Calculated properties

According to r2SCAN+rVV10, the reaction BH3(g) → BH2* + H* (dissociative adsorption) at the two atoms of one dimer (bare Si and bare Si) on clean Si(001)-(2×1) with a subsurface Sn atom under the reaction site (2.36 nm² supercell) has a B-Si distance at the transition state (a bond that the reaction forms) of 1.97 Å, a H-Si distance at the transition state (a bond that the reaction forms) of 1.52 Å, a B-H distance at the transition state (a bond that the reaction breaks) of 1.92 Å and a lower bound on the transition state's imaginary frequency of 278 cm-1.

At the r2SCAN+rVV10 level, the reaction BH3(g) → BH2* + H* (dissociative adsorption) at the two atoms of one dimer (bare Si and bare Si) on clean Si0.25Ge0.75(001)-2×1, strained to the lattice of Si (−3.0%) (2.36 nm² cell) (remark: one random arrangement of the alloy) shows a B-Si distance at the transition state (a bond that the reaction forms) of 1.96 Å, a H-Si distance at the transition state (a bond that the reaction forms) of 1.53 Å, a B-H distance at the transition state (a bond that the reaction breaks) of 1.92 Å and a lower bound on the transition state's imaginary frequency of 293 cm-1.

At the r2SCAN+rVV10 level, the reaction BH3(g) → BH2* + H* (dissociative adsorption) at the two atoms of one dimer (bare Si and bare Si) on bare Si0.75Ge0.25(001)-2×1 surface (2.41 nm² supercell) (remark: one random arrangement of the alloy) shows a B-Si distance at the transition state (a bond that the reaction forms) of 1.97 Å, a H-Si distance at the transition state (a bond that the reaction forms) of 1.52 Å, a B-H distance at the transition state (a bond that the reaction breaks) of 1.96 Å and a lower bound on the transition state's imaginary frequency of 264 cm-1.

According to r2SCAN+rVV10, the reaction BH3(g) → BH2* + H* (dissociative adsorption) at the two atoms of one dimer (bare Si and bare Si) on clean strained Si(001)-(2×1), ε∥ = −3.0% (2.22 nm² supercell) has a B-Si distance at the transition state (a bond that the reaction forms) of 1.97 Å, a H-Si distance at the transition state (a bond that the reaction forms) of 1.52 Å, a B-H distance at the transition state (a bond that the reaction breaks) of 1.91 Å and a lower bound on the transition state's imaginary frequency of 300 cm-1.